amorphous In-Ga-Zn-O (In:Ga:Zn = 1:3:6), O atom (bonded to 2 Ga and 1 Zn at 1.79 to 2.08 Å), defect-free, quenched sample 2 by LAK on r2SCAN geometries (remark: such values missed their lab check; a learned potential made the glass) → quadrupole coupling C_Q of ¹⁷O 4.74 MHz